First-principles data

r2SCANh gives RbHgBiBrCl5 [P1, No. 1] (remark: doubtful: it includes the strain energy of another functional's geometry) an alloy formation enthalpy from the P312 parent compounds RbHgBiBr6 and RbHgBiCl6 of -2.456 meV per atom.